Calculated properties

Ba2GeZn (#225) by HSE06 hybrid DFT -> K0 27 GPa
CoCuPt (#44) by HSE06 hybrid DFT -> calculated VBM–CBM gap 0.00 eV